DFT-r2SCAN run on orthorhombic ordered LiY7Sn0.5Si7.5 (Pmm2) finished: elongation of the Wulff shape = 1.22, flatness of the equilibrium crystal habit = 1.5, relative area of the most exposed facet family in the Wulff construction = 43 %, average surface energy of the equilibrium crystal shape = 0.91 J/m^2, formation energy at a particle size of 5 nm = -0.627 eV per atom, sphericity of the equilibrium crystal shape = 0.83
r²SCAN+D4 run on rhombohedral Sb16Te3 (R-3m) finished: elongation of the Wulff shape = 1, flatness of the equilibrium crystal habit = 2.29, relative area of the most exposed facet family in the Wulff construction = 50 %, average surface energy of the equilibrium crystal shape = 0.31 J/m^2, formation energy at a particle size of 5 nm = 0.062 eV per atom, sphericity of the equilibrium crystal shape = 0.79
DFT-r2SCAN run on tetragonal YSi3 (I4/mmm) finished: elongation of the Wulff shape = 1.13, flatness of the equilibrium crystal habit = 1, relative area of the most exposed facet family in the Wulff construction = 30 %, average surface energy of the equilibrium crystal shape = 0.89 J/m^2, formation energy at a particle size of 5 nm = -0.197 eV per atom, sphericity of the equilibrium crystal shape = 0.94
r²SCAN+rVV10 run on Cu2ZnSnTe2Se2 (C2) finished: elongation of the Wulff shape = 1.04, flatness of the equilibrium crystal habit = 1.11, average surface energy of the equilibrium crystal shape = 0.52 J/m^2, formation energy at a particle size of 5 nm = -0.239 eV per atom, sphericity of the equilibrium crystal shape = 0.94